When the neutral Ba vacancy in barium aluminum niobate (space group Fm3̄m) (μ_Ba at the Ba-rich limit) is calculated with r²SCAN, the formation energy is 9.54 eV. We ran HSE on a pair made of the Ge vacancy and Hf incorporated on the Ge sublattice in α-quartz germanium oxide (space group P3₁21) (remark: Hf_Ge–v_Ge(-4) may not be converged; v_Ge(-4) may not be converged; v_Ge can rearrange into a lower defect) and found that its binding energy (positive if they attract) (Hf_Ge(0) + v_Ge(-4) → Hf_Ge–v_Ge(-4)) is 1.45 eV. When La incorporated on the Sr sublattice in SrCu₂O₄ (space group I4₁/a) (equilibrated with the crystal's decomposition phases) is calculated with r2SCAN with HSE06 band edges (remark: further charges may be stable), the formation energy with Fermi level in mid gap is -0.77 eV. We ran HSE on SrZnSbF(100) surface (space group P4/nmm) (terminated by SrZnSbF over SrZnSbF, from the bulk band edges) and found that its ionization energy is 3.55 eV. When a native Cu interstitial in Cu₃PSe₃S (space group Cm) is calculated with r2SCAN with HSE06 band edges, the zero phonon line (hole capture at charge 0) is 0.91 eV, the relaxation energy (hole capture at charge 0) is 0.37 eV, the emission peak if radiative (hole capture at charge 0) is 0.54 eV and the emission width at 300 K (hole capture at charge 0) is 0.33 eV. We ran r²SCAN on Ba₂PdGa₁₀(100) surface (space group I4/mmm) (terminated by Ba₂PdGa₁₀ over Ba₂PdGa₁₀) and found that its work function is 3.70 eV. When Te vacancy in Ba2CaTeO6 (space group Fm-3m) (in the growth that favours it most) is calculated with r2SCAN with HSE06 band edges (remark: further charges may be stable), the formation energy with Fermi level at valence band top (charge +4) is 1.55 eV, the formation energy with Fermi level at valence band top (charge +3) is 1.57 eV, the formation energy with Fermi level at valence band top (charge +2) is 2.77 eV, the formation energy with Fermi level at valence band top (charge +1) is 4.79 eV, the formation energy with Fermi level at valence band top (charge 0) is 6.76 eV and the formation energy with Fermi level at valence band top (charge -1) is 9.17 eV. We ran r2SCAN+rVV10 with HSE06 band edges on N on Se's site in Sr6SeS5 (space group C2/m) and found that its zero phonon line (hole capture at charge -1) is 1.70 eV, its relaxation energy (hole capture at charge -1) is 0.76 eV, its mean phonon energy (hole capture at charge -1) is 22 meV, its lower bound on the Huang Rhys factor (hole capture at charge -1) is 35.2, its classical barrier to nonradiative capture (hole capture at charge -1) is 0.29 eV and its emission peak if radiative (hole capture at charge -1) is 0.94 eV. When BiSb₂As (space group R3m) is calculated with r2SCAN+rVV10, the layer thickness between outermost nuclei is 5.30 Å, the layer strain when freed is -0.5 %, the layer spacing in the crystal is 8.33 Å and the shortest contact between layers is 3.88 Å. We ran r2SCAN+rVV10 with HSE06 band edges on a W interstitial in zinc telluride (space group F4̄3m) and found that its unpaired electrons (charge +3) is 3, its unpaired electrons (charge +2) is 2, its unpaired electrons (charge +1) is 1 and its unpaired electrons (charge 0) is 0.00. When the dilute limit of Ag doping in titanium monoboride (space group Pnma) is calculated with r²SCAN (remark: it replaces Ti), the heat of solution at saturation is 3.03 eV and the change of volume is 1.1 Å³ per solute atom. We ran r2SCAN with HSE06 band edges on a native S interstitial in CdZnS₂ (space group P4̄m2) and found that its zero phonon line (electron capture at charge +1) is 2.02 eV, its relaxation energy (electron capture at charge +1) is 0.40 eV, its mean phonon energy (electron capture at charge +1) is 39 meV, its lower bound on the Huang Rhys factor (electron capture at charge +1) is 10.1, its classical barrier to nonradiative capture (electron capture at charge +1) is 1.68 eV and its emission peak if radiative (electron capture at charge +1) is 1.63 eV. We ran r²SCAN on the neutral Ba vacancy in monoclinic barium iridate (space group C2/m) (4i, frac. coords. 0.13 0 0.43, μ_Ba at the Ba-rich limit) and found that its unrelaxed formation energy is 7.20 eV and its change of net moment is 0.3 μB. We ran r2SCAN+rVV10 with HSE06 band edges on the Po vacancy in GaPoBr (space group P2₁/c) (in the growth limit that most favours this defect) (remark: further charges may be stable) and found that its formation energy with Fermi level in mid gap is 1.50 eV. When BaGeS₃(001) surface (space group P2₁/c) (terminated by BaS over S) is calculated with r2SCAN+rVV10, the outer atoms move out from slab middle (Ba) is -0.47 Å and the outer atoms move out from slab middle (S) is -0.07 Å. When Geᵢ migration in rhombohedral lanthanum aluminum oxide (net charge 0) is calculated with r²SCAN (remark: r2SCAN's barrier changed by -0.39 eV from the smaller supercell to the larger, so it may not be converged in the cell's size), the migration barrier (in all three dimensions) is 1.69 eV.